Calculated properties

- gaseous Zn(SiH3)⁻, singlet, anion of: (silyl)zinc: ωB97X-D3(BJ) zero-point energy EZP 0.564 eV, lowest vibrational frequency in the harmonic approximation 141 cm⁻¹, ω_max (harmonic) 1960 cm⁻¹
- gaseous RhCp(CNMe)⁻, doublet, anion of: (cyclopentadienyl)(methyl isocyanide)rhodium: ωB97X-D3(BJ) zero-point energy EZP 3.517 eV
- gaseous HfCl3(NEt2)⁻, doublet, anion of: trichloro(diethylamido)hafnium: ωB97X-D3(BJ) zero-point energy EZP 3.842 eV
- gaseous AlMe2(acac)⁺, doublet, cation of: (acetylacetonato)dimethylaluminium: ωB97X-D3(BJ) zero-point energy EZP 5.022 eV
- gaseous AlCl2(OtBu), name: (tert-butoxo)dichloroaluminium: ωB97X-D3(BJ) zero-point energy EZP 3.549 eV
- gaseous AsHMe2⁺, doublet, cation of: dimethylarsine: ωB97X-D3(BJ) zero-point energy EZP 2.241 eV
- gaseous GeF4(NCMe), name: (acetonitrile)tetrafluorogermanium: ωB97X-D3(BJ) zero-point energy EZP 1.562 eV
- gaseous NiCl2(NMe3), name: dichloro(trimethylamine)nickel: ωB97X-D3(BJ) zero-point energy EZP 3.450 eV
- gaseous Mo(dmae), name: (2-dimethylaminoethoxo)molybdenum: ωB97X-D3(BJ) zero-point energy EZP 3.952 eV
- gaseous Ir(Me-amd)(CO), name: carbonyl(N,N'-dimethylacetamidinato)iridium: ωB97X-D3(BJ) zero-point energy EZP 3.838 eV
- gaseous VO(OH)3⁺, doublet, cation of: trihydroxooxovanadium: ωB97X-D3(BJ) zero-point energy EZP 1.164 eV, lowest vibrational frequency in the harmonic approximation 134 cm⁻¹, ω_max (harmonic) 3809 cm⁻¹
- gaseous CaI2, name: calcium diiodide: ωB97X-D3(BJ) zero-point energy EZP 0.034 eV
- gaseous BCl2(StBu)⁻, doublet, anion of: (tert-butanethiolato)dichloroborane: ωB97X-D3(BJ) zero-point energy EZP 3.513 eV
- gaseous BH(CO)⁻, doublet, anion of: carbonylhydridoboron: ωB97X-D3(BJ) zero-point energy EZP 0.446 eV, lowest vibrational frequency in the harmonic approximation 32 cm⁻¹, ω_max (harmonic) 2784 cm⁻¹
- gaseous SiF(NCO)⁻, doublet, anion of: fluoro(isocyanato)silicon: ωB97X-D3(BJ) zero-point energy EZP 0.410 eV, lowest vibrational frequency in the harmonic approximation 67 cm⁻¹, ω_max (harmonic) 2335 cm⁻¹
- gaseous Zr(OMe)4(CO)⁻, doublet, anion of: carbonyltetramethoxozirconium: ωB97X-D3(BJ) zero-point energy EZP 4.651 eV
- gaseous GeF2(OH)2, name: difluorodihydroxygermane: ωB97X-D3(BJ) zero-point energy EZP 0.887 eV, lowest vibrational frequency in the harmonic approximation 139 cm⁻¹, ω_max (harmonic) 3892 cm⁻¹
- gaseous Fe(O2CH)⁺, quintet, cation of: (formato)iron: ωB97X-D3(BJ) zero-point energy EZP 0.644 eV, lowest vibrational frequency in the harmonic approximation 304 cm⁻¹, ω_max (harmonic) 3169 cm⁻¹
- gaseous AlMe2(OiPr), name: isopropoxodimethylaluminium (DMAI): ωB97X-D3(BJ) zero-point energy EZP 4.636 eV
- gaseous BeF, name: beryllium monofluoride: ωB97X-D3(BJ) zero-point energy EZP 0.076 eV, ωe 1222 cm⁻¹
- gaseous SnPhCl3⁺, doublet, cation of: trichloro(phenyl)tin: ωB97X-D3(BJ) zero-point energy EZP 2.506 eV
- gaseous TeCl(OMe), name: chloro(methoxo)tellurium: ωB97X-D3(BJ) zero-point energy EZP 1.175 eV, lowest vibrational frequency in the harmonic approximation 88 cm⁻¹, ω_max (harmonic) 3145 cm⁻¹
- gaseous OsOCl3⁺, triplet, cation of: trichlorooxoosmium: ωB97X-D3(BJ) zero-point energy EZP 0.206 eV, lowest vibrational frequency in the harmonic approximation 101 cm⁻¹, ω_max (harmonic) 1091 cm⁻¹
- gaseous SiF2(NHtBu)⁺, singlet, cation of: (tert-butylamido)difluorosilicon: ωB97X-D3(BJ) zero-point energy EZP 3.999 eV
- gaseous AsClBr⁻, singlet, anion of: bromochloroarsenic: ωB97X-D3(BJ) (remark: a ground state's spin is unsure) zero-point energy EZP 0.045 eV
- gaseous SiH2FI⁺, doublet, cation of: fluoroiodosilane: ωB97X-D3(BJ) zero-point energy EZP 0.555 eV, lowest vibrational frequency in the harmonic approximation 164 cm⁻¹, ω_max (harmonic) 2359 cm⁻¹
- gaseous InMe3(NMe3)⁺, doublet, cation of: trimethyl(trimethylamine)indium: ωB97X-D3(BJ) zero-point energy EZP 6.236 eV
- gaseous SnMe3(dmp), name: (3-dimethylaminopropyl)trimethyltin: ωB97X-D3(BJ) zero-point energy EZP 7.565 eV
- gaseous Ru(allyl)(CO)2, name: (allyl)dicarbonylruthenium: ωB97X-D3(BJ) zero-point energy EZP 2.391 eV
- gaseous Rh(CO)(N2), name: carbonyl(dinitrogen)rhodium: ωB97X-D3(BJ) zero-point energy EZP 0.415 eV, lowest vibrational frequency in the harmonic approximation 65 cm⁻¹, ω_max (harmonic) 2454 cm⁻¹
- gaseous YCl3(NHMe2), name: trichloro(dimethylamine)yttrium: ωB97X-D3(BJ) zero-point energy EZP 2.693 eV
- gaseous InMe2(OH), name: hydroxodimethylindium: ωB97X-D3(BJ) zero-point energy EZP 2.296 eV